First-principles data

* Sb2O2(Se2O5)(SeO3)2 (Pc): HSE06 calculated band gap 3.70 eV
* Bi6IrO12 (R-3): HSE06 calculated band gap 1.48 eV